Calculated properties

Q: What does r²SCAN + spin-orbit coupling give for n-type carriers in orthorhombic ZrP2O7 in Pnnm, #58?
A: The peak τ-scaled power factor σS²/τ at 300 K under the constraint abs(S) ≥ 100 μV K⁻¹ is 3.8 ×10¹⁰ W/(m K² s).

Q: What does r²SCAN and r²SCAN+rVV10 give for C8H10K4O13 in C2?
A: The ion-clamped dielectric constant is 2.36, the optical refractive index is 1.54, the birefringence is 0.043, the below-bandgap Fresnel reflectance is 0.045, the electronic polarizability volume is 28.0 Å³ per formula unit and the max. polar LO freq. is 3485 cm-1.

Task: estimate the r²SCAN+rVV10 result for hexagonal GdCsS2 in P63/mmc, #194 (evaluated at temperature T = 600 K).
Answer: size of cubic forces relative to harmonic forces in per cent for classical thermal motion 28, percent 4-phonon contribution to τ⁻¹ of heat-carrying phonons 16 and percentage of κ_lat carried by phonon coherences 5

Task: estimate the r²SCAN + spin-orbit coupling result for electrons in CdZnS2 in Pna21.
Answer: S (600 K, doping 1e+18 cm⁻³) -367 μV K⁻¹, S (600 K, doping 1e+19 cm⁻³) -181 μV K⁻¹ and S (600 K, doping 1e+20 cm⁻³) -57 μV K⁻¹